Compound & Case & Functional & Remark & Result \\
\hline
interstitial B at the Σ5 (210)[001] symmetric tilt grain boundary in L12 Al$_3$Sc & one solute atom per 1.12 nm² & r2SCAN & not checked against measurements & Rice-Wang change in the work of separation per solute atom (negative if embrittling) (solute left where the cleavage finds it) 0.16 eV; change in the work of separation per area (solute left where the cleavage finds it) 0.02 J/m²; free-surface segregation energy from an interstitial site in bulk Al3Sc (negative if bound) (solute left where the cleavage finds it) -0.73 eV \\
oxygen at the coincidence-lattice interface between the (001) faces of W and TiN & one solute atom per 0.80 nm², matched at 8:9 surface cells, rotated by 45°, TiN strained by -0.2% and -0.2% & PBEsol & the same calculation in r2SCAN missed its lab check; an idealized interface, with no sites tried inside the TiN & Rice-Wang change in the work of separation per solute atom (negative if embrittling) (solute on the W fracture surface) -1.40 eV \\
P on the Ni site at the (011) twin boundary in MnP-type NiSi & one solute atom per 0.66 nm² & PBEsol & not checked against measurements & Rice-Wang change in the work of separation per solute atom (negative if embrittling) (solute at its most stable site on either fracture surface) -1.80 eV \\
Ni at the Σ5 (210)[001] symmetric tilt grain boundary in fcc Ag & one solute atom per 0.75 nm² & r2SCAN & only its sign was checked against measurements & Rice-Wang change in the work of separation per solute atom (negative if embrittling) (solute left where the cleavage finds it) 0.65 eV; change in the work of separation per area (solute left where the cleavage finds it) 0.14 J/m² \\
Cl substituting for Si at the coincidence interface of C54 TiSi2(001) with Ru(0001) & one solute atom per 0.79 nm², matched at 1:3 surface cells, rotated by 29.9°, Ru strained by 2% and 1.4%, with a the shortest axis and c the longest & r2SCAN & this method missed its lab check; an idealized interface, with no sites tried inside the Ru; a lower, rearranged form isn't counted; the conductor would break within itself first & Rice-Wang change in the work of separation per solute atom (negative if embrittling) (solute on the TiSi2 fracture surface) -2.63 eV; change in the work of separation per area (solute on the TiSi2 fracture surface) -0.54 J/m² \\
Cl substituting for Co at the coincidence interface of Si-terminated CoSi2(111) with Ta-terminated WC-type TaN(0001) & one solute atom per 0.86 nm², matched at 7:12 surface cells, rotated by 10.9°, TaN strained by -2.2% and -2.2% & PBEsol & the same calculation in r2SCAN missed its lab check; an idealized interface, with no sites tried inside the TaN; the conductor would break within itself first & Rice-Wang change in the work of separation per solute atom (negative if embrittling) (solute on the CoSi2 fracture surface) -3.01 eV \\
Al-site Ti at the symmetric tilt grain boundary with (101) boundary plane and [010] tilt axis in θ-CuAl$_2$ & one solute atom per 0.92 nm² & PBEsol & not checked against measurements; a lower structure of the clean boundary exists & Rice-Wang change in the work of separation per solute atom (negative if embrittling) (solute at its most stable site on either fracture surface) 0.19 eV \\
Zn solute at a Σ17 [001](410) symmetric tilt GB in fcc Cu & one solute atom per 0.79 nm² & PBEsol & only its sign in r2SCAN was checked against measurements & Rice-Wang change in the work of separation per solute atom (negative if embrittling) (solute left where the cleavage finds it) -0.08 eV \\
S on the Si sublattice at the coincidence-site interface of B20 CoSi(001) and O-terminated α-quartz SiO$_2$(0001) & one solute atom per 1.54 nm², matched at 8:7 surface cells, rotated by 0°, SiO2 strained by 2.9% and 1.8% & PBEsol & the same calculation in r2SCAN missed its lab check; an idealized interface, with no sites tried inside the SiO2; the partner has distorted; the host has moments that may be an artifact; the interface was relaxed in a higher electronic state; the conductor would break within itself first; the fracture surfaces are metastable; the bare oxygen-rich face may have a lower form & Rice-Wang change in the work of separation per solute atom (negative if embrittling) (solute on the CoSi fracture surface) -1.61 eV \\
Zn-doped Σ13 (510)[001] symmetric tilt grain boundary in bcc Mo & one solute atom per 0.76 nm² & RPBE & only its sign in r2SCAN was checked against measurements & Rice-Wang change in the work of separation per solute atom (negative if embrittling) (solute left where the cleavage finds it) -1.19 eV \\
Si substituting for Al at the Σ5 (310)[001] symmetric tilt grain boundary in RhAl with the CsCl structure & one solute atom per 0.84 nm² & PBEsol & not checked against measurements & Rice-Wang change in the work of separation per solute atom (negative if embrittling) (solute at its most stable site on either fracture surface) -0.37 eV \\
interfacial B in the Rh(111)/Ti-TiN(111) coincidence interface (Ti-terminated TiN) & one solute atom per 1.00 nm², matched at 16:13 surface cells, rotated by 13.9°, TiN strained by -0.4% and -0.4% & RPBE & the same calculation in r2SCAN missed its lab check; an idealized interface, with no sites tried inside the TiN; the conductor would break within itself first & Rice-Wang change in the work of separation per solute atom (negative if embrittling) (solute on the TiN fracture surface) 1.27 eV \\
interstitial carbon at the commensurate interface between tetragonal-phase MoSi$_2$(110) and silicon-terminated 3C-SiC(111) & one solute atom per 0.71 nm², matched at 4:9 surface cells, rotated by 0.1°, SiC strained by -2% and -2.3% & PBEsol & the same calculation in r2SCAN missed its lab check; an idealized interface, with no sites tried inside the SiC & Rice-Wang change in the work of separation per solute atom (negative if embrittling) (solute on the MoSi2 fracture surface) 0.30 eV \\
O impurity at the (11$\bar{2}$4) symmetric tilt boundary with [1$\bar{1}$00] tilt axis in hexagonal close-packed Ru & one solute atom per 0.65 nm² & r2SCAN & only its sign was checked against measurements; the host has moments that may be an artifact & Rice-Wang change in the work of separation per solute atom (negative if embrittling) (solute at its most stable site on either fracture surface) -2.17 eV; change in the work of separation per area (solute at its most stable site on either fracture surface) -0.54 J/m² \\
Ag at the Mo(110)/TiN(111) coincidence interface with Ti-terminated TiN & one solute atom per 0.98 nm², matched at 14:13 surface cells, rotated by 0.8°, TiN strained by 0.2% and -2.7% & RPBE & the same calculation in r2SCAN missed its lab check; an idealized interface, with no sites tried inside the TiN & Rice-Wang change in the work of separation per solute atom (negative if embrittling) (solute on the TiN fracture surface) -1.70 eV \\
Cl substituting for Ni at the coincidence interface of Si-terminated NiSi2(111) with Ti-terminated TiN(111) & one solute atom per 0.88 nm², matched at 7:12 surface cells, rotated by 10.9°, TiN strained by -2.8% and -2.8% & r2SCAN & this method missed its lab check; an idealized interface, with no sites tried inside the TiN; the conductor would break within itself first & Rice-Wang change in the work of separation per solute atom (negative if embrittling) (solute on the TiN fracture surface) -4.01 eV; change in the work of separation per area (solute on the TiN fracture surface) -0.73 J/m² \\